DFT results

When scheelite-type CaSeO4 is calculated with LDA, the energy of formation is -1.98 eV/atom. Experiment gives CaSeO4 (phase not stated) a formation enthalpy of -265.25 kcal/mol (298 K). We ran PET-OMat-S (machine-learned potential) on KIrS2 in #156 and found that its energy of formation is -0.61 eV/atom. When Mg6LaHf in P4/mmm is calculated with r2SCAN-L, the energy of formation is 0.03 eV/atom. When Au2Al2Se3S in Pm is calculated with rVV10, the energy of formation is -0.60 eV/atom. When BaTaNbF6 in #149 is calculated with HSE06, the energy of formation is -2.82 eV/atom. We ran OFR2 on Al3AsSb2 in #115 and found that its energy of formation is -0.30 eV/atom. We ran r²SCAN on Zn3V2O8 in P-1 and found that its energy of formation is -2.13 eV/atom. We ran r²SCAN on Sn7Se4Te3 in #160 and found that its energy of formation is -0.34 eV/atom. When delafossite CuGaO2 in #166 is calculated with r²SCAN, the energy of formation is -1.51 eV/atom. When AuCuAl2Se4 in #82 is calculated with SevenNet-l3i5 (machine-learned potential), the energy of formation is -0.54 eV/atom. When Ba4Ga4Al3Si in #121 is calculated with PBEsol+D3(BJ) (remark: doubtful: it includes the strain energy of another functional's geometry), the energy of formation is -0.37 eV/atom. We ran LAK on Al2Si in #129 and found that its energy of formation is 0.27 eV/atom.